hexagonal tripotassium bismuthide(10-10) [P6_3/mmc]
functional: RPBE
remark: relaxed again to a volume 14% larger than its try's
energy of nitrogen adsorption with the revised Perdew–Burke–Ernzerhof (RPBE) functional: 2.66 eV